Compound  Symmetry  Case  Method  Result
PdAuAgIn  R-3m, No. 166  -  PBE  formation energy -0.22 eV per atom
HgMnS2  Cm, No. 8  (001) biaxial strain, ε = -2.4%  PBE  largest spin moment on one atom 4.109 μB; energy relative to the unstrained cell 7.052 meV/atom; mean in-plane stress, positive in tension -1.883 GPa